First-principles data

HSE06 on r2SCAN geometries run on amorphous InGaZnO₄ quenched at 270 K/ps, O atom (bonded to 2 In, 1 Ga and 1 Zn at 2.02 to 2.24 Å), defect-free, quenched sample 3 (remark: such values missed their lab check; a learned potential made the glass) finished: C_Q(¹⁷O) = -2.59 MHz